DFT results

Q: What does WC give for tetragonal V3C2F (P-4m2, tetragonal)?
A: The net magnetization is 0.3 μB per atom.

Task: estimate the optB88-vdW result for rhombohedral Mn2SbPSe6 (R3, rhombohedral) (+2.4% biaxial strain in the (0001) plane).
Answer: net magnetization 0.8 μB per atom

Task: estimate the DFT (PBE) result for infinite-layer CoCaO2 (P4/mmm, tetragonal).
Answer: net magnetization 0.5 μB per atom

Q: What does DFT (PBE) give for cubic manganese tin nitride (Mn3SnN) (Pm-3m, cubic)?
A: The net magnetization is 0.6 μB per atom.
Measurements on Mn3SnN (perovskite, Pm-3m) find a saturation moment per atom of 0.396 μB (ferromagnetic, per Mn atom).